Ag₃CuSr₂Te₄ [C222, no. 21] by HSE06 -> E_f -0.81 eV atom⁻¹
InAl5As6 [P3m1] by LDA (remark: doubtful: it includes the strain energy of another functional's geometry) -> E_f -0.43 eV atom⁻¹